With r2SCAN+rVV10, we obtain for CdAl₃Sb₅ (space group P3m1) an average volume per atom of 30 A^3/atom.

With r²SCAN, we obtain for MoMn₄OsZn₂C (space group Pmmm) a magnetic moment per atom of 1.4 μB per atom.

Calculations on Ge₂WN₄ (space group P6₃/mmc) (no spin) with r²SCAN yield an average volume per atom of 11 A^3/atom.

With r²SCAN, we obtain for Sc2MoN3 (space group C222) a largest local moment of 1.08 μ_B and a μ0M of 0.00 T.